Calculations on MgSc2ZrN4 (I-42m) with r²SCAN yield an electron band mass of 1.53 mₑ. With r²SCAN, we obtain for BeCuAgSnTe4 (I-4) (remark: doubtful: the gap is so narrow that the bands may be inverted) an electron band mass of 0.19 mₑ. Calculations on Ga2GeS (I-42d) with PBEsol yield an electron band mass of 0.06 mₑ. With r²SCAN, we obtain for PtSn3S7Se (R3m) (remark: doubtful: two programs disagree under PBEsol) an electron band mass of 0.51 mₑ. With vdW-DF2, we obtain for BaCaPtO3 (C2/m) (remark: doubtful) an electron band mass of 0.45 mₑ. With vdW-DF-cx, we obtain for Mg2GeS4 (I-42m) an electron band mass of 0.78 mₑ. With SOGGA11, we obtain for Hf3TiRh4As4 (P-43m) an electron band mass of 0.32 mₑ. Calculations on Rb2HgSiSe4 (I-42m) with PBEsol (remark: doubtful) yield an electron band mass of 0.27 mₑ. With r2SCAN+D3(BJ), we obtain for BeAg2TiO4 (I-42m) an electron band mass of 0.51 mₑ. With LDA, we obtain for In2Al2AsSb3 (Pmm2) (remark: doubtful) an electron band mass of 0.04 mₑ. With r²SCAN, we obtain for YInTe2 (R-3m) (remark: doubtful: the gap is so narrow that the bands may be inverted) an electron band mass of 0.56 mₑ. Calculations on CsRbLi2Zn2S4 (C2) with r²SCAN yield an electron band mass of 0.31 mₑ.